Computed values

Calculations on SrAg<sub>2</sub>GaGe (strontium silver gallium germanide) in No. 107 with r2SCAN (remark: without LO-TO splitting) yield a top optical phonon of 208 cm-1.
With HSE06, we obtain for white tin (elemental tin) (uniaxial [100] strain of -3.6%) (remark: without LO-TO splitting) a top optical phonon of 130 cm-1. In experiments on Sn (β-Sn, I41/amd), the highest zone-centre phonon is 126.6 cm⁻¹ (Γ5 mode, zero-pressure value of fit to pressure data, Raman spectroscopy).
With PBEsol, we obtain for K<sub>2</sub>SnH<sub>6</sub> (potassium tin hydride) in No. 164 (remark: without LO-TO splitting) a top optical phonon of 1539 cm-1.
With PBEsol, we obtain for Na<sub>2</sub>ScSbSe<sub>4</sub> in No. 10 (remark: without LO-TO splitting) a top optical phonon of 249 cm-1.